| Formula | Symmetry | Case | Functional | Remark | Change in the rigid work of separation per Ag atom (from the pure crystal's) [eV] | Peak traction (in rigid separation) [GPa] | Relative change in the peak traction (from the pure crystal's) [%] |
|---|---|---|---|---|---|---|---|
| Ru | P63/mmc | cleavage through a sheet of Ag on Ru sites in the (0001) plane, 3.95 Ag per nm² or 1 per 4 primitive cells of the plane, neutral cell, cut between atomic planes 2.13 Å apart | r2SCAN | not checked against measurements | -1.54 | 33.5 | -15.4 |